Calculated properties

Formula  Symmetry  System  Functional  Result
CaMgSn  P6̄2m, no. 189  absolute temperature 600 K  r2SCAN meta-GGA  median mean free path of heat-carrying phonons 22 nm; median velocity of the phonons responsible for heat conduction 2.7 km s⁻¹; median τph (heat carriers) 6.7 ps
monoclinic C₂Ca-III  -  n-type conduction  HSE06 + SOC  900 K Seebeck coefficient when doped to 1e+18 carriers per cubic centimeter -628 μV K⁻¹; 900 K Seebeck coefficient when doped to 1e+19 carriers per cubic centimeter -431 μV K⁻¹; 900 K Seebeck coefficient when doped to 1e+20 carriers per cubic centimeter -238 μV K⁻¹; 900 K Seebeck coefficient when doped to 1e+21 carriers per cubic centimeter -84 μV K⁻¹
SSr₄Te₃  P2/c, no. 13  -  HSE06 hybrid DFT  electronic contribution to the dielectric constant 5.06; n 2.25; Δn 0.003; sub-bandgap reflectance 0.148; optical polarizability 37.9 Å³ per formula unit
NiO₆PtSr₃  R3̄c, no. 167  -  r2SCAN+U  computed energy gap 2.84 eV